DFT results

ZrIr2Pd (No. 123), neutral Pd_Zr defect, 32-atom host supercell / GGA-PBEsol / DOS within ~0.4 eV of E_F 0.842 states/eV per atom